Simulation summary

With vdW-DF3-opt2, we obtain for the (110) surface of Ta2WAl [P4/mmm] (4.7 Å film) a density of states within about 0.2 eV of the Fermi level of 0.895 states/eV per atom.

With r2SCAN+rVV10, we obtain for the (110) face of Zr (zirconium) [Fm-3m] (d_slab = 14.2 Å) a density of states within about 0.2 eV of the Fermi level of 1.382 states/eV per atom.

Calculations on Cr2WMoN4 [P-6m2] with DFT (PBEsol) yield a density of states within about 0.2 eV of the Fermi level of 0.582 states/eV per atom, a shear modulus (Hill average) of 236.8 GPa, a Young's modulus (Hill average) of 587.1 GPa, an elastic constant C11 of 656.0 GPa, an elastic constant C12 of 207.7 GPa and an elastic constant C13 of 218.4 GPa.

With r2SCAN meta-GGA, we obtain for the (10-10) face of Y3NiGa3Sn2 [P-62m] (d_slab = 18.7 Å) a density of states within about 0.2 eV of the Fermi level of 0.452 states/eV per atom.

Calculations on the (10-11) surface of hexagonal FeGe [P6/mmm] (7.7 Å film) with HSE06 hybrid DFT yield a density of states within about 0.2 eV of the Fermi level of 0.260 states/eV per atom, a spin polarisation near the Fermi level of -8.23 % and a largest spin moment on one atom of 2.757 μB.

With TASK, we obtain for the (110) face of ScZrInGa [P4mm] (d_slab = 6.5 Å) (remark: doubtful) a density of states within about 0.2 eV of the Fermi level of 0.733 states/eV per atom.

With r2SCAN+SOC, we obtain for the (100) surface of CeRuSi3 [I4mm] (10.4 Å film) a density of states within about 0.2 eV of the Fermi level of 1.119 states/eV per atom.

Calculations on Ti4InSbN2 [P-6m2] with DFT (PBEsol) yield a density of states within about 0.2 eV of the Fermi level of 0.679 states/eV per atom, a shear modulus (Hill average) of 69.17 GPa, a Young's modulus (Hill average) of 179.8 GPa, an elastic constant C11 of 225.2 GPa, an elastic constant C12 of 129.0 GPa and an elastic constant C13 of 96.08 GPa.

With DFT (PBEsol), we obtain for the (001) surface of Ra2AuO3 [Immm] (6.7 Å film) a density of states within about 0.2 eV of the Fermi level of 0.070 states/eV per atom.

Calculations on the (110) face of MgCoZn12 [C2/m] (d_slab = 11.7 Å) with DFT-LDA yield a density of states within about 0.2 eV of the Fermi level of 0.313 states/eV per atom.

Calculations on the (110) face of ZrW2MoN2 [P4mm] (d_slab = 6.4 Å) with r2SCAN meta-GGA yield a density of states within about 0.2 eV of the Fermi level of 0.648 states/eV per atom.

With DFT-LDA, we obtain for the (10-11) face of Ru (ruthenium) (d_slab = 8.2 Å) a density of states within about 0.2 eV of the Fermi level of 1.146 states/eV per atom.

With HSE06 hybrid DFT, we obtain for the (110) face of MnCu3Al4 [P4/mmm] (d_slab = 4.1 Å) a density of states within about 0.2 eV of the Fermi level of 0.241 states/eV per atom and a largest spin moment on one atom of 4.323 μB.

With LDA (VWN), we obtain for the (0001) face of Mn3Co [P63/mmc] (d_slab = 7.8 Å) a density of states within about 0.2 eV of the Fermi level of 1.334 states/eV per atom.

Calculations on the (110) face of Ta5Rh4Pt [P4/mmm] (d_slab = 8.0 Å) with HSE06 hybrid DFT yield a density of states within about 0.2 eV of the Fermi level of 0.699 states/eV per atom.

With DFT (PBEsol), we obtain for a film, in (110) orientation, of Ti5In4 (thickness ~7 Å, Al replacing the outermost In atoms) a density of states within about 0.2 eV of the Fermi level of 1.373 states/eV per atom, a spin polarisation near the Fermi level of 2.56 % and a largest spin moment on one atom of 0.316 μB.

Calculations on the (100) face of ZrNbGa [I4/mmm] (d_slab = 3.8 Å) with HSE06 hybrid DFT yield a density of states within about 0.2 eV of the Fermi level of 1.025 states/eV per atom.

Calculations on the (11-20) surface of TaNb3C2N2 [P-6m2] (7.5 Å film) with r2SCAN+SOC yield a density of states within about 0.2 eV of the Fermi level of 0.571 states/eV per atom.

With HSE06 hybrid DFT, we obtain for the (110) surface of Mg2NbPd3 [P4/mmm] (8.2 Å film) a density of states within about 0.2 eV of the Fermi level of 0.432 states/eV per atom.

With DFT (PBEsol), we obtain for the (100) surface of RhCuSe4 [P2/m] (19.2 Å film) a density of states within about 0.2 eV of the Fermi level of 0.348 states/eV per atom.

With HSE12, we obtain for the (100) face of LaIrRhSnP [P4/nmm] (d_slab = 4.1 Å) a density of states within about 0.2 eV of the Fermi level of 0.415 states/eV per atom.

With DFT-LDA, we obtain for the (10-10) face of WPt5 [R32] (d_slab = 8.3 Å) a density of states within about 0.2 eV of the Fermi level of 0.858 states/eV per atom.

Calculations on Fe2CoPd3 [P4/mmm] with HSE06 hybrid DFT yield a density of states within about 0.2 eV of the Fermi level of 0.457 states/eV per atom, a spin polarisation near the Fermi level of -58.06 % and a largest spin moment on one atom of 3.465 μB.

With AM05, we obtain for the (110) face of RuCoGaGe [F-43m] (d_slab = 8.3 Å) a density of states within about 0.2 eV of the Fermi level of 0.638 states/eV per atom.